Computed values

With r2SCAN+rVV10, we obtain for a Cl atom (in Cl3Ge; bonded to Ge, and to Hf of the surface; one of 2 alike) of reacted GeCl4 (split into Cl3Ge (on Hf and O) and Cl (on Hf)) on hydroxylated monoclinic HfO2(-111), with 2.3 terminal OH and 2.3 bridging OH per nm² (coverage 0.76 per nm²) (remark: other products may be lower) a bond length d(Cl-Ge) of 2.37 angstrom, a Cl–Hf bond length to the surface of 2.76 angstrom and a height z (z = 0 at the top heavy atom of the adsorbate-free surface) of 1.0 angstrom.